Simulation summary

With TASK on r²SCAN geometries, we obtain for GaAlAs2 (P-4m2) doped with zinc to 3.4×10²⁰ cm⁻³ (3.12% of the gallium sites) (ordered-alloy model without spin-orbit coupling, periodic arrangement of neutral dopant atoms, undoped bulk r2SCAN cell dimensions) (remark: the same calculation in HSE06 missed its lab check) a calculated change in Eg on adding as many holes to the undoped host in jellium of 0.007 eV, a hole effective mass from the plasma frequency (undoped host in jellium, same p) of 0.465 m₀ and an unscreened plasmon energy of the undoped host at matched hole density in a homogeneous neutralizing background of 1.01 eV.